Task: estimate the PBEsol result for monoclinic Au₄Ag₂Li₃ [C2/m, no. 12].
Answer: DOS within ~0.4 eV of E_F 0.247 states/eV per atom

Q: What does vdW-DF3-opt1 give for monoclinic Y₂Pt₆Si(100) surface [C2/m, no. 12] (film 9.3 angstroms in thickness)?
A: The DOS within ~0.2 eV of E_F is 0.504 states/eV per atom.

Task: estimate the HSE06 result for monoclinic Sc₅GaN₆(010) surface [C2/m, no. 12] (film 4.7 angstroms in thickness).
Answer: ionization potential (IP) 3.41 eV

Task: estimate the r2SCAN+SOC result for the (10-10) surface of Mg3Y3Pd2Au [P-62m] (19.3 Å film).
Answer: work function φ 3.16 eV

Task: estimate the HSE06 result for orthorhombic TaNb₂Mo₃(010) surface [Cmmm, no. 65] (film 9.2 angstroms in thickness).
Answer: DOS within ~0.2 eV of E_F 0.582 states/eV per atom

Task: estimate the rVV10 result for monoclinic HfTi₂VSe₈ [P2/m, no. 10].
Answer: K_0 39 GPa

Task: estimate the r2SCAN result for a gold dopant on a cadmium site (Au_Cd) (site 1 of 3) in monoclinic Cd₃ZnSSe₃ [Pm, no. 6] (1 of 12 replaced).
Answer: ΔE_sub 2.42 eV

Q: What does PBEsol+D3 give for rhombohedral In₃Ga₂P₄Sb(11-20) surface [R3m, no. 160] (film 8.2 angstroms in thickness)?
A: The computed smallest valence-to-conduction band gap at the same k-point is 1.331 eV.

Q: What does HSE06 give for tetragonal Sc₅SnBi₄(001) surface [I4/m, no. 87] (film 8.9 angstroms in thickness)?
A: The computed band gap E_g is 0.00 eV.

Q: What does r2SCAN+rVV10 give for a neutral phosphorus-on-cobalt antisite defect (P_Co) in rhombohedral BaCo₂P₂O₈ [R-3, no. 148] (simulation box of 52 atoms) (remark: doubtful: the cells may differ in a second way, such as a distortion that only some of them made, so their differences needn't come from the stated change)?
A: The computed width of the largest electronic gap close to E_F is 1.021 eV.

Task: estimate the HSE06 result for tetragonal TiPt₂Cu(110) surface [P4/mmm, no. 123] (film 6.8 angstroms in thickness).
Answer: DOS within ~0.2 eV of E_F 0.311 states/eV per atom

Task: estimate the SG4 result for BiSbGe2O7 [C2].
Answer: hole conductivity effective mass (directional harmonic mean) 1.318 m0

Q: What does r2SCAN give for tetragonal IrNiCuAlGa₂ [I4mm, no. 107]?
A: The ρ is 10.32 g/cc, the mean nearest-neighbour distance is 2.534 Å, the cell length a is 4.220 Å, the lattice parameter c is 17.39 Å, the average distance d_avg from Al to the 8 nearest atoms is 2.542 Å and the average distance d_avg from Ga to the 8 nearest atoms is 2.569 Å.

Task: estimate the MACE-MPA-0 (machine-learned potential) result for monoclinic FeCr₂Se₄(110) surface [C2/m, no. 12] (film 6.8 angstroms in thickness).
Answer: specific surface energy 0.52 J/m²

Task: estimate the r2SCAN result for a (010)-oriented film of Cd₄ZnS₅ (~10 Å slab cut parallel to {110} of the cubic parent structure, with O occupying the outermost S sites).
Answer: electron affinity χ 4.14 eV

Task: estimate the optB88-vdW result for a neutral La vacancy (next to 4 Ru and 10 Sn) in La3Ru2Sn7 [P2/m] (24-atom cell).
Answer: DOS within ~0.4 eV of E_F 0.580 states/eV per atom

Q: What does PBEsol give for a (100)-oriented film of TiAu (≈14 Å thick, Au → Ag substitution at the outermost Au sites)?
A: The mean nearest-neighbour distance is 2.768 Å, the height difference Δz between the highest and lowest atoms is 11.70 Å and the d_NN between a substituted site and the rest of the film is 2.816 Å.

Q: What does PBEsol give for Sc4ZnC2Bi [P-6m2]?
A: The K_0 is 87 GPa.

Task: estimate the HSE06 result for a bromine dopant on a sulfur site (Br_S) (1-fold site) in monoclinic Tl₂PbZrS₄ [C2/c, no. 15] (6.25% Br-doped).
Answer: computed width of the largest electronic gap close to E_F 1.536 eV and computed electronic gap between occupied and empty levels 0.000 eV

Q: What does HISS give for rhombohedral NiGeO₃(0001) surface [R-3, no. 148] (film 9.1 angstroms in thickness)?
A: The highest spin magnetic moment among all atomic sites is 1.769 μ_B.

Q: What does LDA give for a sheet of HfZr2STe5 [Cm] (1 layer)?
A: The DOS within ~0.2 eV of E_F is 0.250 states/eV per atom.

Task: estimate the HISS result for a neutral F vacancy (site 3 of 3) in K3Cu2F7 [I4/mmm] (24-atom cell).
Answer: net magnetic moment of the simulation cell (spin only) 3 μ_B and highest spin magnetic moment among all atomic sites 0.741 μ_B

Q: What does r2SCAN+rVV10 give for tetragonal Y₅NiAu₄(110) surface [P4/mmm, no. 123] (film 5.0 angstroms in thickness)?
A: The computed band gap E_g is 0.00 eV.

Task: estimate the PET-OMat-S (machine-learned potential) result for the (100) surface plane of orthorhombic trimanganese silicide (Mn₃Si) [Pmmn, no. 59] (film 8.2 angstroms in thickness).
Answer: specific surface energy 1.82 J/m²